HSE06 + one-dimensional multiphonon theory predicts that a pair made of a barium atom occupying a hafnium lattice site and an interstitial hydrogen atom in monoclinic HfO₂ (net spin 0 μB at charge +1 and 1 μB at charge 0) (remark: one charge is never the lowest (negative U); the host also self-traps holes; from an extrapolated curve; such values missed their lab check badly, and real capture can be far faster) has a direct multiphonon-emission cross section for valence-band hole capture at 300 K, q = 0 of 3.4e-18 cm², a direct multiphonon-emission cross section for valence-band hole capture at 150 K, q = 0 of 1.9e-19 cm², a direct multiphonon-emission cross section for valence-band hole capture at 450 K, q = 0 of 1.4e-17 cm², a hole capture coefficient C_p at 300 K by direct multiphonon capture, initial charge state 0 of 2.3e-11 cm³/s and an E_a of the hole-capture cross-section σ_p(T) around 300 K (initial charge state q = 0) of 0.10 eV.

r2SCAN + one-dimensional multiphonon theory with HSE06 coupling gives Mg on Al's site next to a vacancy of O in alpha-Al2O3 (R-3c) (net spin 1 μB at charge 0 and 0 μB at charge -1) (remark: such values missed their lab check badly, and real capture can be far faster) a direct multiphonon electron capture cross-section at 300 K, charge state 0 of 7.7e-18 cm².

r2SCAN + one-dimensional multiphonon theory with HSE06 coupling predicts that a pair made of a beryllium atom occupying a gallium lattice site and a zinc atom occupying a gallium lattice site in GaN (net spin 1 μB at charge +1 and 0 μB at charge 0) (remark: one charge is never the lowest (negative U); from an extrapolated curve; such values missed their lab check badly, and real capture can be far faster) has a direct multiphonon-emission cross section for valence-band hole capture at 300 K, q = 0 of 2e-18 cm².

DD-r2SCAN + one-dimensional multiphonon theory with HSE06 coupling predicts that a pair made of an oxygen vacancy defect and an oxygen vacancy defect in ordered Hf₀.₅Zr₀.₅O₂ (Pc) (on the O site with 2 Hf + 1 Zr neighbours at a mean 2.11 Å and the O site with 2 Hf + 2 Zr neighbours at a mean 2.19 Å, net spin 0 μB at charge +2 and 1 μB at charge +1) (remark: a lower electronic state was found; from an extrapolated curve; such values missed their lab check badly, and real capture can be far faster) has a direct multiphonon electron capture cross-section at 300 K, charge state +2 of 1.2e-15 cm².

HISS + one-dimensional multiphonon theory with HSE06 coupling gives Ru on Ti's site in rutile TiO2 (P42/mnm) (net spin 2 μB at charge +2 and 3 μB at charge +1) (remark: a lower electronic state was found; depends on the cell's size; the host also self-traps holes; such values missed their lab check badly, and real capture can be far faster) a direct multiphonon-emission cross section for valence-band hole capture at 300 K, q = +1 of 6.9e-15 cm².

DD-r2SCAN + one-dimensional multiphonon theory with HSE06 coupling predicts that a pair made of a magnesium atom occupying a silicon lattice site and a magnesium atom occupying a silicon lattice site in 4H-SiC (on the hexagonal site of Si and the quasi-cubic site of Si, net spin 2 μB at charge 0 and 3 μB at charge -1, in a metastable form at charge -1) (remark: the spin is unsure; may be a broken-symmetry spin state; from an extrapolated curve; depends on where the coupling is taken; such values missed their lab check badly, and real capture can be far faster) has a direct multiphonon-emission cross section for valence-band hole capture at 300 K, q = -1 of 5.8e-15 cm².

DD-r2SCAN + one-dimensional multiphonon theory with HSE06 coupling gives Cu on Zr's site in monoclinic ZrO2 (P21/c) (net spin 1 μB at charge -2 and 0 μB at charge -3) (remark: such values missed their lab check badly, and real capture can be far faster) a direct multiphonon electron capture cross-section at 300 K, charge state -2 of 1.1e-19 cm².

HSE06 + one-dimensional multiphonon theory predicts that a pair made of a phosphorus atom occupying a silicon lattice site and a phosphorus atom occupying a silicon lattice site in β-Si₃N₄ (P6₃/m) (net spin 1 μB at charge +1 and 0 μB at charge 0, in a metastable form at charge 0) (remark: one charge is never the lowest (negative U); depends on where the coupling is taken; such values missed their lab check badly, and real capture can be far faster) has a direct multiphonon-emission cross section for valence-band hole capture at 300 K, q = 0 of 2.1e-19 cm², a direct multiphonon-emission cross section for valence-band hole capture at 150 K, q = 0 of 8.6e-20 cm², a direct multiphonon-emission cross section for valence-band hole capture at 450 K, q = 0 of 6.4e-19 cm², a hole capture coefficient C_p at 300 K by direct multiphonon capture, initial charge state 0 of 2.4e-12 cm³/s and an E_a of the hole-capture cross-section σ_p(T) around 300 K (initial charge state q = 0) of 0.06 eV.